Calculated properties

Within r2SCAN+SOC, an Y atom occupying a Ca lattice site in Ca2Pd9Sb4 [#164] (dopant: Y, 16.7%) is found to have a density of states N(E) averaged over approximately E_F ± 0.4 eV of 0.457 states/eV per atom.

A N atom occupying an O lattice site (14-fold site) in Ba3GaO5 [#140] (1 in every 20 substituted) was studied in HSEsol, where its density of states N(E) averaged over approximately E_F ± 0.4 eV equals 0.678 states/eV per atom.

Nb4MoSi3 [#15] was studied in N12, where its density of states N(E) averaged over approximately E_F ± 0.4 eV equals 0.606 states/eV per atom.

Pd3Au4AgSn8 [#164] was studied in r2SCAN+D3(BJ)+SOC, where its density of states N(E) averaged over approximately E_F ± 0.4 eV equals 0.355 states/eV per atom.

Within r2SCAN, a W atom occupying an Al lattice site (site 2 of 2) in D022 NbAl3 (1 in every 27 substituted) is found to have a density of states N(E) averaged over approximately E_F ± 0.4 eV of 0.299 states/eV per atom.

Within MS-B86bl, Sc4PtCu2Ga [#166] is found to have a density of states N(E) averaged over approximately E_F ± 0.4 eV of 0.622 states/eV per atom.

Within r2SCAN, Sr3Pd4Bi2Sb2 [#164] is found to have a density of states N(E) averaged over approximately E_F ± 0.4 eV of 0.328 states/eV per atom.

Within PBEsol, a Bi atom occupying a Mo lattice site in MoAl5 [#167] (1 in every 8 substituted) is found to have a density of states N(E) averaged over approximately E_F ± 0.4 eV of 0.362 states/eV per atom.

Within WC, Zr8Sn2C4SbAs [#44] is found to have a density of states N(E) averaged over approximately E_F ± 0.4 eV of 0.416 states/eV per atom.

Within LDA, a neutral C interstitial in Ti3Al2 [#166] (35-atom simulation cell) is found to have a density of states N(E) averaged over approximately E_F ± 0.4 eV of 0.967 states/eV per atom, a spin polarization around the Fermi energy of -0.10 %, a total spin moment m_s of the cell of 5.055 Bohr magnetons and a maximum atom-resolved spin moment of 0.567 Bohr magnetons.

Within HSE06+D3(BJ), a neutral Ta self-interstitial in Hf2Ta2Se7Te [#6] (24-atom simulation cell) is found to have a density of states N(E) averaged over approximately E_F ± 0.4 eV of 0.226 states/eV per atom.

Within HSE06, a Cd atom occupying an Ag lattice site (site 2 of 4) in Ag9Ga2Sn [#123] (1 in every 18 substituted) (remark: doubtful) is found to have a density of states N(E) averaged over approximately E_F ± 0.4 eV of 0.241 states/eV per atom.